First-principles data

Na4Ag3AuTe2Se2 (space group Fmm2) by r²SCAN => calculated band gap 0.4 eV
Nb2O5 (space group Pmmn), (010) surface, 6.4 Å film by GGA-PBEsol => calculated band gap 1.8 eV [experiment: Nb2O5 (phase not stated): band gap 3.4 eV (n-type)]